Calculated properties

| formula | symmetry | case | theory | remark | surface energy γ [J/m²] |
|---|---|---|---|---|---|
| SrAlSnH | P3m1 | (0001) surface | r2SCAN+rVV10 | may be polar | 0.96 |
| orthorhombic Rb$_2$Se$_2$S(221) | Cmc2$_1$ | - | r2SCAN+rVV10 | - | 0.28 |
| monoclinic Ba$_2$ZnGa(100) | P2$_1$/m | - | r2SCAN | - | 0.48 |
| tetragonal MgPdAl$_6$(001) | P4/mmm | - | r2SCAN | - | 1.00 |
| monoclinic Cu$_2$CdGeTe$_2$Se$_2$(11$\bar{1}$) | C2 | - | r2SCAN+rVV10 | may be polar | 0.56 |
| tetragonal Ho$_2$PtGa$_8$(001) | P4/mmm | - | r2SCAN | - | 0.89 |
| cubic Fe$_2$IrGa(110) | F$\bar{4}$3m | - | r2SCAN | - | 1.94 |
| LaIrSi3 | I4mm | (110) surface | r2SCAN | - | 1.40 |
| monoclinic Na$_2$NiSnO$_4$(111) | P2/m | - | r2SCAN+U | - | 0.81 |
| tetragonal TaV$_2$W$_2$Si$_{10}$(001) | I4/mmm | - | r2SCAN | - | 2.21 |
| hexagonal ScPt$_2$B(10$\bar{1}$1) | P6$_2$22 | - | r2SCAN | - | 1.91 |
| tetragonal HfTa$_4$As$_4$(120) | I4/m | - | r2SCAN | - | 1.36 |
| α-Cu(IO$_3$)$_2$(100) | - | - | r2SCAN+U+rVV10 | - | 0.62 |
| cubic Mg$_3$ScO$_4$(310) | Pm$\bar{3}$m | - | r2SCAN | - | 0.56 |
| hexagonal Sc$_2$MnNi$_3$(20$\bar{2}$3) | P6$_3$/mmc | - | r2SCAN | - | 1.91 |
| CaGaGe | P63/mmc | (11-28) surface | r2SCAN | - | 0.78 |